Calculated properties

1. amorphous InGaZnO4 cooled from the melt at 3 K/ps, O atom (bonded to 1 In, 1 Ga and 2 Zn; 2.79 Å from the defect) at interstitial H (charge -1; as H on metal; nearest metals Zn at 1.7 Å, In at 1.8 Å, In at 2.8 Å, Ga at 3.3 Å and Zn at 3.5 Å): LAK on r2SCAN geometries (remark: such values missed their lab check; a learned potential made the glass; usually not the lowest form at this charge) ¹⁷O NMR quadrupolar coupling parameter C_Q -2.86 MHz